First-principles data

Within GGA-PBEsol, In3AlN4 (space group P3m1) is found to have a density of 6.243 g/cm³, a mean distance to the nearest neighbour of 2.051 Å, a lattice constant a of 3.425 Å, a lattice constant c of 11.19 Å and a mean distance from the N site to its 4 nearest neighbours of 2.100 Å.
cubic strontium zirconate was studied in GGA-PBEsol, where its density equals 5.347 g/cm³, its mean distance to the nearest neighbour equals 2.236 Å, its lattice constant a equals 4.130 Å and its mean distance from the Sr site to its 12 nearest neighbours equals 2.920 Å. When it is measured, the density is 5.48 g/cm³ (cubic perovskite, pycnometry) and a = 4.154 Å (cubic perovskite, high-temperature phase, stable above 1360 K).
Rb2KNbO8 (space group I-42m) was studied in GGA-PBEsol, where its density equals 3.744 g/cm³, its mean distance to the nearest neighbour equals 1.849 Å, its lattice constant a equals 7.011 Å, its lattice constant c equals 7.777 Å and its mean distance from the Nb site to its 8 nearest neighbours equals 2.030 Å.
Within GGA-PBE, zinc-blende copper(I) chloride (uniaxial [110] strain of +3%) is found to have a density of 4.092 g/cm³, a mean distance to the nearest neighbour of 2.350 Å, a shortest distance from Cl to its first shell of neighbours of 2.350 Å and a longest distance from Cl to its first shell of neighbours of 2.362 Å. Experiment gives unstrained CuCl (nantokite, F-43m) a density of 4.14 g/cm³ (measured specific gravity).
Within GGA-PBEsol, erbium tantalate (ErTaO4) (space group I-4m2) is found to have a density of 7.891 g/cm³, a mean distance to the nearest neighbour of 2.009 Å, a lattice constant a of 3.987 Å, a lattice constant c of 10.91 Å and a mean distance from the Ta site to its 6 nearest neighbours of 1.997 Å.
Within GGA-PBEsol, Al6InN7 (space group R-3m) is found to have a density of 5.003 g/cm³, a mean distance to the nearest neighbour of 2.054 Å, a lattice constant a of 2.921 Å, a lattice constant c of 50.49 Å and a mean distance from the Al site to its 6 nearest neighbours of 2.044 Å.
Within GGA-PBE, YScInN3 (space group Cmmm) is found to have a density of 6.095 g/cm³, a mean distance to the nearest neighbour of 2.300 Å, a lattice constant a of 4.738 Å, a lattice constant b of 14.15 Å and a lattice constant c of 4.726 Å.
Within r²SCAN, antifluorite Mg2Ge (space group Fm-3m) is found to have a density of 3.120 g/cm³, a mean distance to the nearest neighbour of 2.757 Å, a lattice constant a of 6.367 Å and a mean distance from the Ge site to its 8 nearest neighbours of 2.757 Å. Experimentally, it has a density of 3.08 g/cm³ (antifluorite) and a = 6.392 Å (fluorite type (C1)).
ZnZr2 (space group I4/mmm) was studied in r²SCAN, where its density equals 6.716 g/cm³, its mean distance to the nearest neighbour equals 2.922 Å, its lattice constant a equals 3.292 Å, its lattice constant c equals 11.31 Å and its mean distance from the Zn site to its 12 nearest neighbours equals 3.045 Å. Measurements on ZnZr2 (I4/mmm) find a = 3.3, c = 11.26 Å (MoSi2 type).
Within rVV10, In2NCl (space group P3m1) is found to have a density of 4.782 g/cm³, a mean distance to the nearest neighbour of 2.483 Å, a lattice constant a of 3.633 Å, a lattice constant c of 33.91 Å and a mean distance from the In site to its 3 nearest neighbours of 2.483 Å.
AlB5Sb6 (space group P-6m2) was studied in PBE+D3(BJ), where its density equals 5.335 g/cm³, its mean distance to the nearest neighbour equals 2.305 Å, its lattice constant a equals 3.911 Å, its lattice constant c equals 19.07 Å and its mean distance from the Sb site to its 3 nearest neighbours equals 2.305 Å.
rutile MnF2 (space group P42/mnm) was studied in GGA-PBE, where its density equals 3.817 g/cm³, its mean distance to the nearest neighbour equals 2.118 Å, its lattice constant a equals 4.934 Å, its lattice constant c equals 3.323 Å and its mean distance from the Mn site to its 6 nearest neighbours equals 2.142 Å. When it is measured, the density is 3.98 g/cm³ (single crystal) and a = 4.874, c = 3.31 Å (rutile, 295 K, neutron diffraction).
magnesium fluoride (MgF2) (space group Pa-3) was studied in GGA-PBE, where its density equals 3.309 g/cm³, its mean distance to the nearest neighbour equals 2.042 Å, its lattice constant a equals 5.001 Å and its shortest distance from Mg to another atom equals 2.042 Å. Measurements on MgF2 (P42/mnm) find a density of 3.127 g/cm³ (298 K).
Within GGA-PBEsol, Sr2HfZrO6 (space group P4/mmm) is found to have a density of 6.447 g/cm³, a mean distance to the nearest neighbour of 2.223 Å, a lattice constant a of 5.819 Å, a lattice constant c of 4.114 Å and a mean distance from the Sr site to its 12 nearest neighbours of 2.910 Å.
CuGa (space group Pm-3m) was studied in GGA-PBEsol (remark: doubtful), where its density equals 8.145 g/cm³.
Within GGA-PBE, La2BiF2Cl (space group P4mm) is found to have a density of 6.675 g/cm³, a mean distance to the nearest neighbour of 2.767 Å, a lattice constant a of 4.415 Å, a lattice constant c of 7.152 Å and a mean distance from the Bi site to its 5 nearest neighbours of 3.257 Å.
Within GGA-PBE, PbSrZr2O6 (space group Cm) is found to have a density of 6.408 g/cm³, a mean distance to the nearest neighbour of 2.136 Å, a lattice constant a of 5.960 Å, a lattice constant b of 5.906 Å, a lattice constant c of 8.441 Å and a β of the conventional cell of 91.02 °.
Pb2SeTe (space group R-3m) was studied in GGA-PBEsol, where its density equals 8.363 g/cm³, its mean distance to the nearest neighbour equals 3.102 Å, its lattice constant a equals 4.435 Å, its lattice constant c equals 21.71 Å and its mean distance from the Pb site to its 6 nearest neighbours equals 3.137 Å.
WTiS2Te2 (space group P-6m2) was studied in PBE+D3(BJ), where its density equals 7.408 g/cm³, its mean distance to the nearest neighbour equals 2.601 Å, its lattice constant a equals 3.260 Å, its lattice constant c equals 13.42 Å and its mean distance from the Ti site to its 6 nearest neighbours equals 2.770 Å.
Within GGA-PBEsol, 4H-silicon carbide (space group P6_3mc) (initial structure: P63mc, variant 1) is found to have a density of 3.216 g/cm³, a mean distance to the nearest neighbour of 1.886 Å, a lattice constant a of 3.080 Å, a lattice constant c of 10.08 Å and a shortest distance from Si to another atom of 1.884 Å. As measured, it has a density of 3.21 g/cm³ (4H) and a = 3.08 Å (4H, may contain about 1 at% Al, X-ray diffraction).
Within LDA, barium carbonate (BaCO3) (space group P6_3/mmc) is found to have a density of 5.034 g/cm³, a mean distance to the nearest neighbour of 1.571 Å, a lattice constant a of 5.359 Å, a lattice constant c of 5.235 Å and a shortest distance from Ba to another atom of 2.692 Å. In the lab, BaCO3 (witherite, Pnma) shows a density of 4.29 g/cm³.
Within GGA-PBE, FeCoSi4 (space group P4/mmm) is found to have a density of 4.860 g/cm³ and a mean distance to the nearest neighbour of 2.326 Å.
gold diantimonide (AuSb2) (space group Fm-3m) was studied in GGA-PBEsol (remark: doubtful), where its density equals 9.421 g/cm³. When AuSb2 (aurostibnite, Pa-3) is measured, the density is 9.9 g/cm³.
Within GGA-PBEsol, CoRhPt2Cu2 (space group Pmm2) is found to have a density of 14.48 g/cm³, a mean distance to the nearest neighbour of 2.571 Å, a lattice constant a of 2.677 Å, a lattice constant b of 3.673 Å, a lattice constant c of 7.920 Å and a mean distance from the Pt site to its 12 nearest neighbours of 2.640 Å.